Computed values

| Formula | Space group | Functional | Remark | Excess enthalpy over a mechanical mixture of R-3m ScAlN2 and R-3m GaAlN2 [meV/atom] |
|---|---|---|---|---|
| Sc2GaAl3N6 | C2/m | WC | doubtful: it includes the strain energy of another functional's geometry | 4.880 |